First-principles data

Q: What does r²SCAN+D3(BJ) give for rubidium lithium tungsten oxide (RbLiWO<sub>4</sub>) (No. 82)?
A: The mean atomic volume is 18.2 Å^3/atom.

Q: What does SevenNet-l3i5 (machine-learned potential) give for nickel gallium germanide (Ni<sub>2</sub>GaGe<sub>2</sub>) (No. 59)?
A: The mean atomic volume is 14.3 Å^3/atom.

Q: What does r²SCAN give for RhPt2Ni5 (I4/mmm)?
A: The mean atomic volume is 12.4 Å^3/atom.

Task: estimate the PET-OMat-S (machine-learned potential) result for ordered Zr<sub>0.5</sub>Ti<sub>0.5</sub>CoGe (No. 31).
Answer: mean atomic volume 14.8 Å^3/atom

Task: estimate the PET-MAD-S 1.6 (machine-learned potential) result for TaMo5 (P-3m1).
Answer: mean atomic volume 16.1 Å^3/atom

Q: What does PBEsol give for ScSiGeTaO8 (I-4m2, no. 119)?
A: The mean atomic volume is 10.8 Å^3/atom.

Q: What does PBEsol give for ordered In<sub>0.8</sub>Al<sub>0.2</sub>P (No. 119)?
A: The mean atomic volume is 24.3 Å^3/atom.

Task: estimate the r²SCAN result for aluminum molybdenum oxide (Al<sub>2</sub>MoO<sub>6</sub>) (No. 136).
Answer: mean atomic volume 9.6 Å^3/atom